First-principles data

* 4H-SiC (P63mc), N on C's site next to O on C's site, 4H polytype, charge +1, C1 symmetry: HSE06 at r²SCAN's lattice average distance between the defect O atom and 3 neighboring Si atoms 1.802 Å, average distance between the defect N atom and 3 neighboring Si atoms 1.808 Å